Simulation summary

ilmenite-type NaMgCl<sub>3</sub>, 300 K by r2SCAN -> frequency below which heat is carried (50%) 49 cm-1, frequency below which heat is carried (90%) 141 cm-1